{"formula": "H interstitial in amorphous Ga-Zn-O (Ga:Zn = 1:2)", "case": "EF = EC, 28 sampled sites capable of trapping electrons", "xc": "DD-PBE0", "remark": "a learned potential made the glass", "share of sites whose stable charge is -1 [%]": 79, "share of sites whose stable charge is +1 [%]": 21}
{"formula": "O vacancy holding one H in amorphous Ga-Zn oxide (Ga:Zn = 5:1)", "case": "EF = EC, 24 sampled sites capable of trapping electrons", "xc": "HISS", "remark": "a learned potential made the glass; not checked against measurements", "share of sites whose stable charge is -1 [%]": 75, "share of sites whose stable charge is +1 [%]": 25}
{"formula": "interstitial hydrogen in amorphous Ga2O3", "case": "EF = EC, 32 sampled sites capable of trapping electrons", "xc": "DD-PBE0", "remark": "a learned potential made the glass", "share of sites whose stable charge is -1 [%]": 100}
{"formula": "H interstitial in amorphous In-Ga-O (In:Ga = 1:5)", "case": "EF = EC, 32 sampled sites capable of trapping electrons", "xc": "DD-PBE0", "remark": "a learned potential made the glass", "share of sites whose stable charge is -1 [%]": 75, "share of sites whose stable charge is +1 [%]": 25}